compound & system & method & remark & log10 of the equilibrium fractional coverage by the intact molecule, ignoring reactions (250 °C) \\
\hline
m-HfO2(-111) with surface hydroxyls present as bridging OH (2.3 nm⁻²) and terminal OH (2.3 nm⁻²) & bis(ethylcyclopentadienyl)ruthenium adsorbed on a full inhibitor layer of aniline (bound by aniline + OH* → C6H6N* + H2O; 4.6 per nm²), less one molecule per cell,, 1.31 nm² cell, gas at 10 Pa & transition-state theory on rev-vdW-DF2//r2SCAN+rVV10 & not checked against measurements; with estimated vibrations & -8.4 \\
W(110) (clean surface) & triisobutylaluminium adsorbed on a full inhibitor layer of butanethiol (bound by BuSH → C4H9S* + ½ H2; 6.1 per nm²), less one molecule per cell,, 1.48 nm² cell, gas at 10 Pa & transition-state theory on r2SCAN+rVV10 & not checked against measurements; the reference layer relaxed to a lower form; with estimated vibrations & -9.4 \\
bare TiN(100) & tricarbonyl(trimethylenemethane)ruthenium adsorbed on a full inhibitor layer of 1-octanethiol (bound by OctSH → C8H17S* + ½ H2; 5.6 per nm²), 1.78 nm² cell, gas at 10 Pa & transition-state theory on rev-vdW-DF2//r2SCAN+rVV10 & not checked against measurements; with estimated vibrations & -12.1 \\